Calculated properties

According to DFT (PBEsol), CoLaP (space group I4$_1$md, No. 109) (+1.6% biaxial strain in the (001) plane, other dimensions held) has a lowest ω$_{opt}$(Γ) (< 0 if imaginary) of 76.30 1/cm. According to DFT (PBEsol), Zr2NbN (space group P63/mmc) has a volume per atom of 16.4 A^3/atom. At the PET-MAD-S 1.6 (machine-learned potential) level, Sr2GeN2F2 (space group P-3m1) (remark: without LO-TO splitting) shows an ω$_{max}$(Γ) of 1030 1/cm. According to MACE-MPA-0 (machine-learned potential), CuIr (space group Pm$\bar{3}$m, No. 221) has a formation energy of 0.30 eV per atom. At the SevenNet-l3i5 (machine-learned potential) level, InAl4P3As2 (space group Imm2) (-2.4% biaxial strain in the (001) plane) shows a lowest ω$_{opt}$(Γ) (< 0 if imaginary) of 63.09 1/cm. At the DFT (PBEsol) level, Ca$_3$P$_4$Zn$_2$ (space group C2/m, No. 12) shows a G$_{VRH}$ of 42.19 GPa, a modulus of elasticity (Hill average) of 104.2 GPa, a largest normal-mode wavenumber at the simulation cell's Brillouin-zone center of 418.0 1/cm, a ν (Hill average) of 0.235, a longitudinal acoustic velocity (polycrystalline average) of 5.879 km s⁻¹ and an aggregate shear-wave velocity V$_S$ of 3.461 km s⁻¹. According to BEEF-vdW, CdHg$_3$MgS$_5$ (space group R3m, No. 160) (-3% biaxial strain in the (10-10) plane) has a volume per atom of 25.8 A^3/atom. At the DFT (PBEsol) level, Ag$_4$O$_3$S$_3$ (space group P1, No. 1) (remark: without LO-TO splitting) shows an ω$_{max}$(Γ) of 519 1/cm. At the hybrid DFT (HSE06) level, Mg$_2$PbSe$_4$Zn (space group I$\bar{4}$2m, No. 121) shows a formation energy of -0.98 eV per atom. According to DFT (PBEsol), LaSiTa (space group P4/nmm, No. 129) has a volume per atom of 22.2 A^3/atom. According to DFT (PBEsol), Nb10CoRh (space group C2/m) has an aggregate shear-wave velocity V$_S$ of 2.590 km s⁻¹ and a Θ$_D$ (elastic) of 341.0 K. At the WC level, AlHKSb (space group R3m, No. 160) (+2% biaxial strain in the (0001) plane) shows a volume per atom of 26.5 A^3/atom. At the DFT (PBEsol) level, AuI$_3$Rb$_4$ (space group Cmmm, No. 65) shows a lowest ω$_{opt}$(Γ) (< 0 if imaginary) of 21.28 1/cm, a relative permittivity ε$_r$ (electronic contribution, averaged over directions) of 3.062 and a static refractive index n(0) averaged over directions of 1.750. According to hybrid DFT (HSE06), Ba$_2$LaO$_6$Sb (space group Fm$\bar{3}$m, No. 225) has a calculated E$_{gap}$ of 5.91 eV. At the DFT-LDA level, CsZnAs (space group P4/nmm) shows a formation energy of -0.50 eV per atom. According to DFT (PBEsol), PbSe$_4$Zn$_3$ (space group P$\bar{4}$3m, No. 215) (remark: without LO-TO splitting) has an ω$_{max}$(Γ) of 191 1/cm. At the DFT (r2SCAN) level, HfPd$_8$Zr$_3$ (space group Immm, No. 71) shows a calculated E$_{gap}$ of 0.00 eV. According to r²SCAN+rVV10, MoO$_6$Pb$_3$ (space group R$\bar{3}$, No. 148) has a calculated E$_{gap}$ of 1.35 eV. At the DFT (PBEsol) level, PbRh$_2$Sn$_3$ (space group Fmm2, No. 42) (remark: without LO-TO splitting) shows an ω$_{max}$(Γ) of 220 1/cm. According to LAK, AlInSc$_4$ (space group P$\bar{6}$m2, No. 187) has a formation energy of -0.39 eV per atom. At the r²SCAN+rVV10 level, SnGe3S4 (space group Pm) shows a shortest Sn–X distance (X in the first shell) of 2.605 Å and a maximum first-shell Sn–neighbour separation r$_{max}$ of 2.651 Å. At the r²SCAN+D3(BJ) level, LaIBr2 (space group Cmc21) (-1% uniaxial strain along [100]) shows a maximum first-shell I–neighbour separation r$_{max}$ of 3.390 Å and an avg. transverse strain ε$_T$ of 0.323 %. At the DFT (PBEsol) level, MoSiTa (space group Fmmm, No. 69) shows a longitudinal acoustic velocity (polycrystalline average) of 5.912 km s⁻¹, an aggregate shear-wave velocity V$_S$ of 3.195 km s⁻¹ and a Θ$_D$ (elastic) of 430.3 K. At the hybrid DFT (HSE06) level, Cu$_2$HgPbS$_4$ (space group I$\bar{4}$2m, No. 121) (+1% biaxial strain in the (001) plane) shows a volume per atom of 22.4 A^3/atom. At the r²SCAN+SOC level, As$_4$SiSnZn$_2$ (space group I$\bar{4}$2m, No. 121) (at 1.5 GPa) shows a volume per atom of 22.8 A^3/atom. According to PET-MAD-S 1.6 (machine-learned potential), N$_2$TeZr$_2$ (space group P6$_3$/mmc, No. 194) (+2% biaxial strain in the (0001) plane) (remark: without LO-TO splitting) has an ω$_{max}$(Γ) of 635 1/cm. According to hybrid DFT (HSE06), Nb$_3$Te$_4$ (space group P6$_3$/m, No. 176) has a formation energy of -0.63 eV per atom. At the r²SCAN+D3(BJ) level, Ga$_2$Na$_2$STe$_3$ (space group P3m1, No. 156) shows a density of electronic states g(E) within roughly 0.2 eV on either side of the Fermi level of 0.808 states/eV per atom. According to PBEsol0, SSe$_3$Si$_2$ (space group C2, No. 5) (on the lattice of Ge2SSe3) has a calculated lowest direct bandgap of 4.056 eV. According to DFT (PBEsol), As$_2$Ba$_2$Sr (space group P$\bar{3}$m1, No. 164) has a volume per atom of 35.2 A^3/atom. At the DFT (PBEsol) level, TiCu2Al (space group Fm-3m) (+2% biaxial strain in the (110) plane) (remark: without LO-TO splitting) shows an ω$_{max}$(Γ) of 300 1/cm. According to DFT-LDA, Hf4N2AsSb (space group P-6m2) has a volume per atom of 15.3 A^3/atom.